Calculated properties

r2SCAN+rVV10 gives MoCl5 adsorbed on a full inhibitor layer of tris(dimethylamino)(methyl)silane (bound by SiMe(NMe2)3 + H* → SiC5H15N2* + C2H7N; 1.4 per nm²) on amorphous SiO2 surface with an OH density of 4.1 nm⁻² (1.45 nm² supercell) (remark: not checked against measurements; one patch of a glass that a learned potential made; the adsorbed precursor is ionized, so this holds only at about one per cell; the slab has a lower form) a molecular adsorption energy (negative if bound) of -0.86 eV.

r²SCAN gives tetragonal P42/nmc Hf0.5Zr0.5O2 with Gd substituting 6.25% of the cation sites and charge-compensating vacancies on 1.56% of the O sites (epitaxially strained to the (111) plane of the polar phase at -2% biaxial strain, in its own lowest-energy orientation, single Hf15Zr15Gd2O63 SQS) (remark: not checked against measurements; the tetragonal cell is distorted, and is tetragonal only on average) a mean optical permittivity of 4.78.

harmonic transition-state theory on optB88-vdW//rev-vdW-DF2 gives the reaction HCO* → CO* + H* on Ni/Si-terminated NiSi(010) (axes b < a < c) (remark: the same calculation in rev-vdW-DF2 missed its lab check on barriers) a log10 of the forward rate constant in s⁻¹ (200 °C) of 1.4, a log10 of the forward rate constant in s⁻¹ (300 °C) of 3.5, a log10 of the forward rate constant in s⁻¹ (400 °C) of 5.0 and a log10 of the backward rate constant in s⁻¹ (300 °C, per site at unit coverages) of 4.1.

rev-vdW-DF2//r2SCAN+rVV10 gives bis(cyclopentadienyl)dihydridomolybdenum adsorbed on a full inhibitor layer of aniline (bound by aniline → C6H6N* + ½ H2; 2.6 per nm²) on bare Mo(110) slab (1.54 nm² supercell) (remark: not checked against measurements) a molecular adsorption energy (negative if bound) of -0.68 eV.

RPBE//rev-vdW-DF2 predicts that the reaction Ti(CH3CH(CH3)O)4(g) + 5/2 [AlH(CH3)2]2(g) → TiAl(s) + 4 Al(CH3CH(CH3)O)(CH3)2(g) + 3/2 H2(g) + 2 CH4(g) (remark: this method missed its lab check, putting depositions too far uphill) has an electronic reaction energy of -0.07 eV, a reaction free energy with each gas at 1 bar (200 °C) of -2.77 eV, a reaction free energy with each gas at 1 bar (300 °C) of -3.33 eV and a reaction free energy with each gas at 1 bar (400 °C) of -3.88 eV.

rev-vdW-DF2 predicts that the reaction MoNBr3* → MoBr3* + N* on Mo/N-terminated β-Mo2N(001) (remark: this method missed its lab check; the barrier may be far too high, as the path may not begin at the reactant's lowest pose; a reactant or product has no intact minimum) has an activation barrier from the adsorbed reactant of 1.50 eV.

HSE06 on r2SCAN geometries gives an O atom (bonded to 1 In and 2 Ga; 3.96 Å from the defect) at interstitial H (charge -1; as a hydroxyl; nearest metals Ga at 2.3 Å, Ga at 2.4 Å, Ga at 3.0 Å, Ga at 3.0 Å and Ga at 3.1 Å) in underdense amorphous InGaZnO4 of density 5.53 g/cm³ (remark: such values missed their lab check; a learned potential made the glass; metals trap two of the electrons, and in HSE06 such forms are almost never as stable as charge +1; includes a lasting rearrangement of the glass) a quadrupole coupling C_Q of ¹⁷O of 6.00 MHz.

PBE0-D3(BJ)/SMD//B3LYP-D4 with no outer waters gives the complex formation equilibrium C2H3N3 + [Pd(H2O)4]²⁺ ⇌ [Pd(C2H3N3)(H2O)3]²⁺ + H2O in aqueous medium (ligand, in any protonation state: 1,2,4-triazole) (remark: the same calculation in ωB97M-V/SMD missed its lab check; the method's mean absolute error on like measurements is 8.8 log units) a log10 of the binding constant at 25 °C of 11.3.

r²SCAN gives a free-standing (100) slab, 0.5 nm thick, of tetragonal niobium phosphide (I41md) (number of atomic layers N = 3) (remark: not checked against measurements; magnetic here, unlike the bulk, perhaps spuriously) an excess energy over the bulk crystal (0 K) of 1.105 eV/atom and an excess energy per nominal surface area (0 K) of 2.76 J/m².

DD-RSH-CAM gives chromium incorporated on the cadmium sublattice in hawleyite (cadmium sulphide) (remark: less sure for a partly filled d or f shell; this method missed its lab check) a transition level above valence band (+1/0) of 0.80 eV and a transition level below conduction band (+1/0) of 1.88 eV. As measured, CdS (P63mc) has a defect level above the valence band of 1.47 eV (for Cr, donor (0/+), substitutional on cation site).

scalar-relativistic CCSD(T) gives an isolated pair of neutral O and Ru atoms (lowest electronic state found, relative to the separate atoms) (remark: not checked against measurements) an interaction energy (1.3 Å apart) of 0.885 eV, an interaction energy (1.4 Å apart) of -2.075 eV and an interaction energy (1.5 Å apart) of -3.614 eV.

HISS predicts that an O vacancy holding one H in amorphous In-Ga-Zn oxide (In:Ga:Zn = 10:1:1) (mean over sites, Fermi level at the conduction band minimum, against ½O2 and ½H2) (remark: a learned potential made the glass; not checked against measurements; some of its traps are shallow in r2SCAN, and may ionise in a larger cell) has a formation energy (charge -1) of 4.89 eV.

r2SCAN ΔSCF on r2SCAN+rVV10 geometries predicts that a C atom (bonded to 2 N, and to Si of the surface) of intact adsorbed 1,3-dimethylimidazol-2-ylidene on Cl-terminated Si(100)-(2×1) (one Cl per dimer atom) (surface concentration Γ = 0.85 nm⁻²) (remark: a bond of the surface opens; less sure, as electrons probably drifted into a level that the hole pulls down) has a core-level C 1s binding energy (from the vacuum level of the adsorbate-free surface, calibrated to one measured line) of 292.12 eV.

r2SCAN+rVV10 predicts that the reaction Ru(chd)(CO)3 → Ru(chd)(CO)2* + CO (neutral ligand's displacement; chd = 1,3-cyclohexadiene) on hydroxylated HfO2 (monoclinic) (-111), 2.3 terminal + 2.3 bridging OH/nm^2 (1.31 nm² surface cell) has a length of the new Ru-O bond in the product of 2.28 Å.

r²SCAN predicts that ruthenium incorporated on the germanium sublattice in alpha-quartz germania has a Bader charge of the Ru atom (defect charge +3) of 2.32 e, a Bader charge of the Ru atom (defect charge +2) of 2.22 e, a Bader charge of the Ru atom (defect charge +1) of 2.02 e, a Bader charge of the Ru atom (defect charge -1) of 1.53 e and a Bader charge of the Ru atom (defect charge -2) of 1.55 e.

r2SCAN+rVV10 gives a shorted capacitor of polar (Pca21) HfO2 (111) between Si-ended NiSi2(111) electrodes (6 cation planes thick, fluorite-type NiSi2 strained to fit the film, abrupt single-domain model, polarization counted from cubic fluorite) (remark: not checked against measurements; the electrode is strained by up to 6.5%) an out-of-plane polarization in the film's middle as a share of the bulk's of 116 %.

ωB97M(2)//PBE0-D3(BJ) predicts that the gas-phase reaction Cu2(Me-amd)2 → 2 Cu(Me-amd) (Me-amd: N,N'-dimethylacetamidinate) (remark: not checked against measurements) has a dissociation enthalpy at 298 K of 447.8 kJ/mol.

r²SCAN gives rock-salt zirconium nitride (Fm-3m) a lattice constant a of 4.586 Å. When ZrN (Fm-3m) is measured, a = 4.61 Å (rock salt).

optB88-vdW//rev-vdW-DF2 gives the H-elimination step cyclo[CCH(O)CH2CH2CCHCH2CH2]* → cyclo[CCH(O)CH2CH2CCHCH2CH]* + H* on an Ru(0001) slab (remark: the same calculation in rev-vdW-DF2 missed its lab check) an activation barrier from the adsorbed reactant of 0.39 eV.

rev-vdW-DF2 gives Rh(211) with adsorbed Al(CH3)2F (remark: some starts fell apart, so it may be short-lived) a zero-point energy change on adsorption of 0.01 eV, a net Bader charge on the adsorbate of 0.73 e, a work function change on adsorption (one adsorbate per 1.07 nm²) of -0.06 eV and a highest harmonic wavenumber of the adsorbate of 3005 cm-1.

rev-vdW-DF2 predicts that the loss of one H atom from adsorbed CH3CH2CH2CH3 to the Al/Ni-terminated NiAl(110) surface, leaving CH3CH2CH2CH2* and H* has a C-H distance in the transition state (breaking bond) of 1.68 Å, a magnitude of the transition state's imaginary frequency (rigid slab) of 947 cm-1, a net Bader charge on the adsorbate in the transition state of -0.27 e and a zero-point correction to the forward barrier of -0.17 eV.

rev-vdW-DF2//r2SCAN+rVV10 gives the reaction Ru(EtCp)* + H2 → RuH(EtCp)* + H* (with that H on an atom that held the fragment) on β-Si3N4(0001) with 6.0 OH and 6.0 NH per nm², carrying the product of O-H* + Ru(EtCp)2 → O-Ru(EtCp)* + EtCpH (1.50 nm² supercell) (remark: not checked against measurements; the slab has a lower form) a transition-state energy (relative to the separated reactants) of 0.62 eV and a reaction energy (from the separated reactants to the adsorbed products) of 0.02 eV.

vdW-DF2 gives MeSO3H adsorbed on bare Co(0001) (coverage 1.19 per nm², reacted: split into CH3SO2 (on Co) and OH (on Co), 1 S-O bond opened) (remark: the same calculation in r2SCAN+rVV10 missed its lab check; other products may be lower) a reactive adsorption energy from the gas (negative if exothermic) of -1.92 eV.

LAK on r2SCAN geometries predicts that an O atom (neighbours Ga at 1.87 Å (which has 4 O), Ga at 1.88 Å (5 O), Ga at 1.89 Å (4 O); 2.4 Å from the defect) at an O vacancy (charge 0; the missing O was bonded to 4 Ga; nearest metals Ga at 1.5 Å, Ga at 1.8 Å, Ga at 2.3 Å, Ga at 2.3 Å and Ga at 3.4 Å) in amorphous Ga2O3 (remark: such values missed their lab check; a learned potential made the glass) has a quadrupole coupling C_Q of ¹⁷O of 6.92 MHz and a field-gradient asymmetry η of 0.15.